Formula & System & Theory & Remark & Result \\
\hline
missing O atom near the interface of a HfO₂ film on GaAs(110) & d = 2.0 Å from interface 1 (upper GaAs(110)/a-HfO₂ interface) into amorphous HfO₂, coordinated by 3 Hf & HISS & one site in one model; the same calculation in HSE06 missed its lab check & transition level above valence band of GaAs (+1/0) 0.68 eV \\
As vacancy with extra H near the Ga-terminated GaAs(001)/Al₂O₃ interface & GaAs side, 1.7 Å from interface 1, i.e. the upper (001) face of GaAs with cation termination meeting Al₂O₃ & TASK & one site in one model; a metastable level in HSE06; the passivant doesn't stay bonded at the defect; includes a wider rearrangement of the stack; its depth differs with its charge; the same calculation in HSE06 missed its lab check & transition level above valence band of GaAs (+4/+3) 0.10 eV; transition level above valence band of GaAs (+2/+1) 0.33 eV; transition level above valence band of GaAs (+1/0) 0.05 eV \\